Simulation summary

- reaction Ni(CH3N(CH3)CH2C(CH3)O)(dmap)* → Ni(dmap)* + CH3N(CH3)CH2C(CH3)O* on Ni/Si-terminated NiSi(010) (axes b < a < c), dmap: 1-dimethylamino-2-propoxide: rev-vdW-DF2 (remark: the saddle has no imaginary mode on a rigid slab; the surface itself rearranges; an earlier saddle may be higher) d(Ni–O) at the transition state for the bond being cleaved 2.86 Å, net QTAIM charge on the adsorbate in the transition state -1.63 e, ZPE correction to the forward barrier -0.02 eV